Computed values

crystal	symmetry	system	functional	remark	result
ordered WS1.5Se0.5	P-6m2	neutral W vacancy (V_W) (site 3 of 3), 36-atom host supercell	optB88-vdW	doubtful: the moment doesn't fit the electron count, so bands are partly filled on this k-mesh	theoretical E_gap (HOMO-LUMO) 0.000 eV
SnSi2	Cm	P on the Si site (P_Si) (site 6 of 8), 4.17% P doping	PBE	-	near-Fermi-level density of states (DOS, window half-width ≈ 0.4 eV) 0.152 states/eV per atom
Bi2Sb4Te9	-	freestanding sheet	r2SCAN	-	CBM depth below vacuum 4.3 eV
W5Ge2Si8	C2/m	-	PBE	-	lattice parameter a 8.589 angstrom; lattice constant b 3.254 angstrom; cell length c 15.27 angstrom; lattice parameter β (conventional cell) 99.12 deg
Al5GaSe6	-	freestanding sheet	MS2	doubtful: it includes the strain energy of another functional's geometry	heat of formation -0.8 eV per atom
La4InSnGe4	P4/m	neutral La vacancy (V_La), 30 atoms per supercell, pure elements as reference	PBE	-	formation enthalpy 3.3 eV
Hg2Sb2Se5S	-	freestanding sheet	PBEsol	-	direction-averaged hole mass mh (harmonic mean) 0.233 mₑ; enthalpy of mixing from the two-dimensional end members HgSbS3 and HgSbSe3 of the same structure type 1.227 meV atom⁻¹
ordered Ge0.25Si0.75O2	P-4	-	LDA	-	theoretical largest energy gap near the Fermi level 5.452 eV; theoretical E_gap (HOMO-LUMO) 5.452 eV